Computed values

amorphous oxide of Ga and Zn in the atomic ratio 1:2, O atom (bonded to 3 Zn; to 4 Zn without the defect; 3.01 Å from the defect) at an O vacancy (charge +2; the missing O was bonded to 1 Ga and 2 Zn; nearest metals Ga at 1.9 Å, Zn at 2.6 Å, Zn at 3.0 Å, Ga at 3.0 Å and Zn at 3.6 Å); r2SCAN meta-GGA (remark: such values missed their lab check; a learned potential made the glass); ¹⁷O NMR quadrupolar coupling parameter C_Q 2.98 MHz; quadrupolar asymmetry 0.56
amorphous oxide of In and Zn in the atomic ratio 1:3, O atom (bonded to 2 In and 2 Zn; 2.19 Å from the defect) at an O vacancy (charge +2; the missing O was bonded to 1 In and 4 Zn; nearest metals Zn at 2.0 Å, Zn at 2.1 Å, Zn at 2.3 Å, In at 2.4 Å and Zn at 3.0 Å); r2SCAN meta-GGA (remark: such values missed their lab check; a learned potential made the glass; includes a lasting rearrangement of the glass); ¹⁷O NMR quadrupolar coupling parameter C_Q 1.42 MHz; quadrupolar asymmetry 0.57
amorphous oxide of In and Ga in the atomic ratio 1:2, O atom (bonded to 3 Ga; 2.60 Å from the defect) at interstitial H (charge -1; as a hydroxyl; nearest metals Ga at 2.4 Å, Ga at 2.6 Å, In at 2.7 Å, Ga at 2.9 Å and In at 2.9 Å); HSE06 on r²SCAN geometries (remark: such values missed their lab check; a learned potential made the glass; metals trap two of the electrons, and in HSE06 such forms are almost never as stable as charge +1; includes a lasting rearrangement of the glass); ¹⁷O NMR quadrupolar coupling parameter C_Q 6.26 MHz
amorphous oxide of Ga and Zn in the atomic ratio 2:1, O atom (bonded to 3 Ga at 1.86 to 1.87 Å), undefected host, quenched structure no. 3; r2SCAN meta-GGA (remark: such values missed their lab check; a learned potential made the glass); ¹⁷O NMR quadrupolar coupling parameter C_Q 4.99 MHz; quadrupolar asymmetry 0.56
amorphous oxide of In and Ga in the atomic ratio 2:1, O atom (bonded to 2 In and 1 Ga at 1.80 to 2.23 Å), undefected host, quenched structure no. 4; r2SCAN meta-GGA (remark: such values missed their lab check; a learned potential made the glass); ¹⁷O NMR quadrupolar coupling parameter C_Q -5.05 MHz; quadrupolar asymmetry 0.68
non-crystalline In–Ga–Zn oxide with [In]:[Ga]:[Zn] = 2:1:2, O atom (bonded to 1 In and 3 Zn; 3.34 Å from the defect) at interstitial H (charge +1; as a hydroxyl; nearest metals Zn at 2.5 Å, Zn at 2.6 Å, In at 2.8 Å, In at 2.8 Å and In at 3.2 Å); r2SCAN meta-GGA (remark: such values missed their lab check; a learned potential made the glass; includes a lasting rearrangement of the glass); ¹⁷O NMR quadrupolar coupling parameter C_Q -2.91 MHz; quadrupolar asymmetry 0.61
amorphous In2O3, O atom (bonded to 4 In; 3.01 Å from the defect) at an O vacancy holding two H (charge 0; as two H on metals; the missing O was bonded to 3 In; nearest metals In at 2.2 Å, In at 2.3 Å, In at 2.4 Å, In at 3.2 Å and In at 3.2 Å); HSE06 on r²SCAN geometries (remark: such values missed their lab check; a learned potential made the glass); ¹⁷O NMR quadrupolar coupling parameter C_Q -2.37 MHz
amorphous In-Ga-Zn oxide (In:Ga:Zn = 1:2:1), O atom (bonded to 1 In, 1 Ga and 1 Zn; 2.89 Å from the defect) at an O vacancy holding one H (charge -1; as H on metal; the missing O was bonded to 2 Ga and 1 Zn; nearest metals Ga at 1.4 Å, Ga at 2.1 Å, Zn at 2.6 Å, Ga at 2.9 Å and Ga at 3.1 Å); HSE06 on r²SCAN geometries (remark: such values missed their lab check; a learned potential made the glass; it may ionize in a larger cell; metals trap two of the electrons, and in HSE06 such forms are almost never as stable as charge +1); ¹⁷O NMR quadrupolar coupling parameter C_Q 5.61 MHz